Calculated properties

PW91 run on hexagonal K3P in P6_3/mmc, hexagonal, (0001) facet, 15.2 Å film (remark: doubtful: it includes the strain energy of another functional's geometry) finished: γ_surf = 0.21 J m-2
r2SCAN run on cubic BaCaRu2O6 in Fm-3m, cubic (remark: doubtful: the cell and its end members may not have kept one structure) finished: ΔE_mix vs. Pm-3m BaRuO3 and Pm-3m CaRuO3 = 16.30 meV/atom
LDA run on monoclinic Sc3AlIn2N6 in C2/m, monoclinic finished: ΔEf = -1.35 eV/atom
HSE06 run on trigonal GaAl2P3 in P3m1, trigonal finished: calculated minimum vertical band gap = 3.054 eV
HSE06 run on pyrite-type ZnSe2 in Pa-3, cubic, (110) facet, 6.7 Å film finished: ionization energy = 5.64 eV
PBE run on tetragonal NaGdO2 in I4_1/amd, tetragonal, neutral vacant O site (Va(O)), 32-atom cell finished: net μ_spin per cell = 56 Bohr magnetons, largest single-site spin moment (m_max) = 6.767 Bohr magnetons
r2SCAN run on Ni2Cu5 in C2/m, (100) surface, 4.1 Å film finished: E_vac − EF = 4.48 eV
r2SCAN run on orthorhombic Al2SeS in Pmn2_1, orthorhombic, (100) facet, 9.4 Å film (remark: doubtful: it includes the strain energy of another functional's geometry) finished: γ_surf = 0.68 J m-2